Task: estimate the r²SCAN with HSE06 band edges result for O on N's site in Mg3BiN in Pm-3m (in the growth that favours it most).
Answer: formation energy with Fermi level at valence band top (charge +1) -0.03 eV and formation energy with Fermi level at valence band top (charge 0) 1.23 eV

Task: estimate the r²SCAN with HSE06 band edges result for F on O's site in BaTi4O9 in Pmmn (site 4e at 0.25 0.6 0.94, in the growth that favours it most) (remark: further charges may be stable).
Answer: formation energy with Fermi level at valence band top (charge +1) -3.34 eV and formation energy with Fermi level at valence band top (charge 0) 0.44 eV